Simulation summary

r²SCAN run on magnesium tetraboride (space group #62) finished: mean vibrational wavenumber of the Mg sublattice = 239 cm-1, mean vibrational wavenumber of the B sublattice = 682 cm-1
r²SCAN run on EuMoO4F (space group #14) finished: mean vibrational wavenumber of the Eu sublattice = 133 cm-1, mean vibrational wavenumber of the Mo sublattice = 293 cm-1, mean vibrational wavenumber of the O sublattice = 434 cm-1, mean vibrational wavenumber of the F sublattice = 267 cm-1
r²SCAN run on pyrochlore mercury pyroantimonate finished: mean vibrational wavenumber of the Hg sublattice = 87 cm-1, mean vibrational wavenumber of the Sb sublattice = 243 cm-1, mean vibrational wavenumber of the O sublattice = 435 cm-1
r²SCAN run on Cu4SiP8 (space group #88) finished: mean vibrational wavenumber of the Cu sublattice = 136 cm-1, mean vibrational wavenumber of the Si sublattice = 360 cm-1, mean vibrational wavenumber of the P sublattice = 318 cm-1
r2SCAN+rVV10 run on LaAgSe2 (space group P21/c) finished: mean vibrational wavenumber of the Ag sublattice = 88 cm-1, mean vibrational wavenumber of the La sublattice = 100 cm-1, mean vibrational wavenumber of the Se sublattice = 135 cm-1
r2SCAN+rVV10 run on BaN (space group C2/m) finished: mean vibrational wavenumber of the Ba sublattice = 93 cm-1, mean vibrational wavenumber of the N sublattice = 354 cm-1
r²SCAN run on YCuW2O8 (space group #13) finished: mean vibrational wavenumber of the Y sublattice = 170 cm-1, mean vibrational wavenumber of the Cu sublattice = 113 cm-1, mean vibrational wavenumber of the W sublattice = 192 cm-1, mean vibrational wavenumber of the O sublattice = 459 cm-1
r2SCAN+rVV10 run on CdZn3Se4 (space group #38) finished: mean vibrational wavenumber of the Cd sublattice = 109 cm-1, mean vibrational wavenumber of the Zn sublattice = 143 cm-1, mean vibrational wavenumber of the Se sublattice = 159 cm-1
r²SCAN run on olivine-type lithium tetrachlorozincate finished: mean vibrational wavenumber of the Li sublattice = 222 cm-1, mean vibrational wavenumber of the Zn sublattice = 151 cm-1, mean vibrational wavenumber of the Cl sublattice = 164 cm-1
r2SCAN+U+rVV10 run on Cs3Mo2Cl9 (space group #194) finished: mean vibrational wavenumber of the Cs sublattice = 56 cm-1, mean vibrational wavenumber of the Mo sublattice = 180 cm-1, mean vibrational wavenumber of the Cl sublattice = 172 cm-1
r²SCAN run on TlZn(SO4)Cl (space group P21/c) finished: mean vibrational wavenumber of the Tl sublattice = 39 cm-1, mean vibrational wavenumber of the Zn sublattice = 173 cm-1, mean vibrational wavenumber of the S sublattice = 674 cm-1, mean vibrational wavenumber of the Cl sublattice = 153 cm-1, mean vibrational wavenumber of the O sublattice = 499 cm-1
r²SCAN run on copper(III) fluoride (space group #167) finished: mean vibrational wavenumber of the Cu sublattice = 284 cm-1, mean vibrational wavenumber of the F sublattice = 321 cm-1
r²SCAN run on stillwellite-type barium borophosphate finished: mean vibrational wavenumber of the Ba sublattice = 102 cm-1, mean vibrational wavenumber of the B sublattice = 823 cm-1, mean vibrational wavenumber of the P sublattice = 646 cm-1, mean vibrational wavenumber of the O sublattice = 531 cm-1
r2SCAN+rVV10 run on Tl2MnHf2Se6 (space group #12) finished: mean vibrational wavenumber of the Tl sublattice = 43 cm-1, mean vibrational wavenumber of the Mn sublattice = 123 cm-1, mean vibrational wavenumber of the Hf sublattice = 101 cm-1, mean vibrational wavenumber of the Se sublattice = 141 cm-1
r2SCAN+rVV10 run on Sr4Bi2O (space group I4mm) finished: mean vibrational wavenumber of the Sr sublattice = 108 cm-1, mean vibrational wavenumber of the Bi sublattice = 70 cm-1, mean vibrational wavenumber of the O sublattice = 274 cm-1
r2SCAN+rVV10 run on BiAlBr6 (space group #2) finished: mean vibrational wavenumber of the Bi sublattice = 77 cm-1, mean vibrational wavenumber of the Al sublattice = 338 cm-1, mean vibrational wavenumber of the Br sublattice = 102 cm-1
r2SCAN+rVV10 run on CsErZnTe3 (space group #63) finished: mean vibrational wavenumber of the Cs sublattice = 55 cm-1, mean vibrational wavenumber of the Er sublattice = 91 cm-1, mean vibrational wavenumber of the Zn sublattice = 129 cm-1, mean vibrational wavenumber of the Te sublattice = 101 cm-1
r²SCAN run on parakeldyshite (Na2ZrSi2O7) finished: mean vibrational wavenumber of the Na sublattice = 166 cm-1, mean vibrational wavenumber of the Zr sublattice = 233 cm-1, mean vibrational wavenumber of the Si sublattice = 595 cm-1, mean vibrational wavenumber of the O sublattice = 482 cm-1
r2SCAN+rVV10 run on palladium nitrate (space group #14) finished: mean vibrational wavenumber of the Pd sublattice = 190 cm-1, mean vibrational wavenumber of the N sublattice = 920 cm-1, mean vibrational wavenumber of the O sublattice = 518 cm-1
r²SCAN run on HfFeSi (space group #62) finished: mean vibrational wavenumber of the Hf sublattice = 131 cm-1, mean vibrational wavenumber of the Fe sublattice = 212 cm-1, mean vibrational wavenumber of the Si sublattice = 350 cm-1
r²SCAN run on silver sulfide (space group #63) finished: mean vibrational wavenumber of the Ag sublattice = 71 cm-1, mean vibrational wavenumber of the S sublattice = 231 cm-1
r2SCAN+U run on CrMoSiO6 (space group #102) finished: mean vibrational wavenumber of the Cr sublattice = 324 cm-1, mean vibrational wavenumber of the Mo sublattice = 266 cm-1, mean vibrational wavenumber of the Si sublattice = 464 cm-1, mean vibrational wavenumber of the O sublattice = 523 cm-1
r2SCAN+rVV10 run on Na4CdP2 (space group R-3m) finished: mean vibrational wavenumber of the Na sublattice = 150 cm-1, mean vibrational wavenumber of the Cd sublattice = 95 cm-1, mean vibrational wavenumber of the P sublattice = 215 cm-1
r2SCAN+rVV10 run on CaCl2-type calcium bromide (space group #58) finished: mean vibrational wavenumber of the Ca sublattice = 174 cm-1, mean vibrational wavenumber of the Br sublattice = 91 cm-1
r2SCAN+rVV10 run on BaAl2Se4 (space group Cccm) finished: mean vibrational wavenumber of the Ba sublattice = 80 cm-1, mean vibrational wavenumber of the Al sublattice = 316 cm-1, mean vibrational wavenumber of the Se sublattice = 140 cm-1
r²SCAN run on β-vanadyl phosphate finished: mean vibrational wavenumber of the V sublattice = 370 cm-1, mean vibrational wavenumber of the P sublattice = 629 cm-1, mean vibrational wavenumber of the O sublattice = 507 cm-1
r2SCAN+rVV10 run on CuZnMnSnSe4 (space group #82) finished: mean vibrational wavenumber of the Cu sublattice = 119 cm-1, mean vibrational wavenumber of the Zn sublattice = 137 cm-1, mean vibrational wavenumber of the Mn sublattice = 160 cm-1, mean vibrational wavenumber of the Sn sublattice = 110 cm-1, mean vibrational wavenumber of the Se sublattice = 137 cm-1
r²SCAN run on Ag3BiCd2O6 (space group #12) finished: mean vibrational wavenumber of the Ag sublattice = 101 cm-1, mean vibrational wavenumber of the Bi sublattice = 152 cm-1, mean vibrational wavenumber of the Cd sublattice = 129 cm-1, mean vibrational wavenumber of the O sublattice = 403 cm-1
r²SCAN run on hexagonal Gd2O3 (space group P-3m1) finished: mean vibrational wavenumber of the Gd sublattice = 139 cm-1, mean vibrational wavenumber of the O sublattice = 381 cm-1
r2SCAN+U run on Sr3Fe2O4Cl2 (space group #139) finished: mean vibrational wavenumber of the Sr sublattice = 131 cm-1, mean vibrational wavenumber of the Fe sublattice = 220 cm-1, mean vibrational wavenumber of the O sublattice = 352 cm-1, mean vibrational wavenumber of the Cl sublattice = 152 cm-1
r2SCAN+rVV10 run on BiInS2 (space group #166) finished: phonon band centre = 114 cm-1, Debye temperature θ_D from the average phonon frequency = 219 K, largest phonon band gap = 0 cm-1, zero-point energy (ZPE) = 21.3 meV/atom, gravimetric heat capacity at constant volume (298 K) = 0.249 J/g·K
r²SCAN run on Sr4Al6O12S (space group #217) finished: mean vibrational wavenumber of the Sr sublattice = 123 cm-1, mean vibrational wavenumber of the Al sublattice = 499 cm-1, mean vibrational wavenumber of the O sublattice = 468 cm-1, mean vibrational wavenumber of the S sublattice = 177 cm-1